{"compound": "Ca2AgGa7", "space_group": "P4mm", "method": "DFT (r2SCAN)", "Drude plasma energy ħΩ_p [eV]": 5.12, "RMS Fermi velocity [×10⁵ m/s]": 9.98, "ρ0λ product [×10⁻¹⁶ Ω m²]": 19.6, "lowest plasma frequency ωp [eV]": 1.60, "maximum plasma energy ħω_p [eV]": 6.16, "resistivity × MFP along the best axis [×10⁻¹⁶ Ω m²]": 13.7}
{"compound": "monoclinic InCuSr", "space_group": "P21/m, #11", "method": "DFT (r2SCAN)", "Drude plasma energy ħΩ_p [eV]": 3.90, "RMS Fermi velocity [×10⁵ m/s]": 5.41, "ρ0λ product [×10⁻¹⁶ Ω m²]": 18.8, "lowest plasma frequency ωp [eV]": 2.67, "maximum plasma energy ħω_p [eV]": 4.61, "resistivity × MFP along the best axis [×10⁻¹⁶ Ω m²]": 13.7}
{"compound": "orthorhombic Rh3Ca2As4", "space_group": "Fmmm, #69", "method": "DFT (r2SCAN)", "Drude plasma energy ħΩ_p [eV]": 2.37, "RMS Fermi velocity [×10⁵ m/s]": 2.91, "ρ0λ product [×10⁻¹⁶ Ω m²]": 27.2, "lowest plasma frequency ωp [eV]": 1.71, "maximum plasma energy ħω_p [eV]": 3.10, "resistivity × MFP along the best axis [×10⁻¹⁶ Ω m²]": 16.2}
{"compound": "La8RuIr5", "space_group": "I-4", "method": "DFT (r2SCAN)", "Drude plasma energy ħΩ_p [eV]": 1.91, "RMS Fermi velocity [×10⁵ m/s]": 2.39, "ρ0λ product [×10⁻¹⁶ Ω m²]": 36.7, "lowest plasma frequency ωp [eV]": 1.79, "maximum plasma energy ħω_p [eV]": 1.96, "resistivity × MFP along the best axis [×10⁻¹⁶ Ω m²]": 34.9}